formula, space group, system, theory, remark, result, measured
CuAl2AsSe2, F222, -, vdW-DF-C09, -, volume 22.5 Å³/atom, -
face-centered cubic Zr(110) surface, -, 11.0 Å film, HSE, doubtful: it includes the strain energy of another functional's geometry, surface formation energy 1.72 J/m2, "Zr (α (hcp), P63/mmc): mean surface energy = 1.9 J/m²"
CoAg2Al2, #160, "platinum dopant on a cobalt site, 1 in 7", PET-OMat-S (machine-learned potential), -, substitution energy E_sub -1.49 eV, -
Ru2AgCu3, #38, -, GGA-PBEsol, -, DOS near E_F (about ±0.2 eV) 1.152 states/eV per atom; G_VRH 52.11 GPa; isotropic Young's modulus in the Voigt–Reuss–Hill (VRH) scheme 143.7 GPa; Poisson's ratio from the Hill-averaged bulk and shear moduli 0.379; longitudinal wave speed c_L in a polycrystal 5.043 km s⁻¹; transverse elastic wave velocity in the polycrystal 2.224 km s⁻¹, -
Au7In2Ga2, #12, -, BEEF-vdW, doubtful: it relaxed to a cell whose proportions differ from the given one's by over 8%, volume 21.6 Å³/atom, -
PdZn5, Cmmm, -, GGA-PBEsol, -, DOS near E_F (about ±0.2 eV) 0.245 states/eV per atom, -
Mg2HfPt3, #164, -, r²SCAN, -, DOS near E_F (about ±0.4 eV) 0.430 states/eV per atom, -
Zn2GaNO2, #36, "cadmium dopant on a gallium site, 1 in 6", r²SCAN+rVV10, -, substitution energy E_sub 3.99 eV, -
Y2RhGa3, -, "(10-10) film, about 14 Å thick (on the ordered crystal's own axes)", r²SCAN, -, calculated energy band gap 0.00 eV, -
BaHOBr, #62, "tellurium dopant on a bromine site, 1 in 8", r²SCAN, -, net spin magnetisation per cell 1 Bohr magnetons; maximum site-projected spin moment 0.574 Bohr magnetons, -
Cs3TaO4, #121, -, GGA-PBEsol, -, calculated energy band gap 3.14 eV, -
NbNi2Sn, Fm-3m, "(110) surface, 10.8 Å film", GGA-PBEsol, -, DOS near E_F (about ±0.2 eV) 0.582 states/eV per atom, -